r²SCAN gives the In₃P₂Sb(010) surface (Imm2, #44) (6.4 Å thick film) a calculated minimum direct band gap of 0.864 eV.

r²SCAN gives GaAl₃SbAs₃ (Pm, #6) an average volume per atom of 24.4 Å³ per atom.

PBE predicts that the BaCuCoAs₂(100) surface (I4̄m2, #119) (4.1 Å thick film) has an E_surf of 0.58 J/m2.

PBEsol gives the C11b TaNi₂(110) surface (11.2 Å thick film) (remark: doubtful: it includes the strain energy of another functional's geometry) an E_surf of 2.40 J/m2.

r²SCAN+rVV10 predicts that the ordered InP₀.₅Sb₀.₅(112̄0) surface (P3m1, #156) (6.6 Å thick film) has an electron affinity (EA) of 4.37 eV.

As measured, PdSi (Pnma) has a formation enthalpy of -57.8 kJ/mol. PBE gives MnP-type PdSi (Pnma) (remark: doubtful: it includes the strain energy of another functional's geometry) a ΔHf of -0.53 eV/atom.

r²SCAN gives Sn₂PbGeSi₈ (Cm, #8) (remark: doubtful: it includes the strain energy of another functional's geometry) an energy relative to the composition-weighted average of Sn₃GeSi₈ and Pb₃GeSi₈ in their Cm forms of 0.059 meV per atom.

PET-OMat-S (machine-learned potential) gives Cu substituting for Ti in HfZr2TiO8 (Pm) (1 in 4) a substitution energy E_sub of 8.67 eV.

Experiment gives GeSe (Pnma) a formation enthalpy of -50.3 kJ/mol, or -0.26066 eV/atom (298.15 K). TPSS predicts that rhombohedral germanium selenide (remark: doubtful: it includes the strain energy of another functional's geometry) has a ΔHf of -0.26 eV/atom.

PET-OMat-S (machine-learned potential) gives ordered Hf₀.₂₅Zr₀.₇₅N (Pmmm, #47) a B0 of 240 GPa.

MACE-MPA-0 (machine-learned potential) predicts that neutral V_Cs in α-cesium bifluoride (I4/mcm, #140) (32-atom cell, μi = μi(pure element)) has a defect formation energy of 4.34 eV.

r²SCAN predicts that neutral V_O (next to 2 Ir and 1 Rh) in RhIrO₄ (Cmmm, #65) (supercell of 24 atoms) has a density of electronic states g(E) within roughly 0.4 eV on either side of the Fermi level of 0.452 states/eV per atom.

PBE gives the Na₃Li₃Cl₄I₂(110) surface (P2/m, #10) (3.5 Å thick film) an electron affinity (EA) of 2.12 eV.

In the lab, unstrained FeP (MnP type, Pnma) shows an ordered moment of 0.41 μB (for Fe, double-helix order). PBEsol predicts that MnP-type iron monophosphide (with +4.5% equibiaxial strain applied parallel to (001)) has a density of electronic states g(E) within roughly 0.4 eV on either side of the Fermi level of 0.574 states/eV per atom and a maximum site-projected spin moment of 0.693 μ_B.

HSE06@PBE gives the CaMgC₄(010) surface (Cm, #8) (5.5 Å thick film) an ionisation energy of 6.61 eV.

LDA predicts that the (100) surface of AlNO4 (P21) (7.8 Å film) has an ionisation energy of 8.29 eV.